crystal & symmetry & functional & remark & energy of mixing from MgCdTe2 and ZnCdTe2 in the Cm structure [meV/atom] \\
\hline
Cd₂ZnMgTe₄ & Cm & rSCAN & doubtful: it includes the strain energy of another functional's geometry & 4.950 \\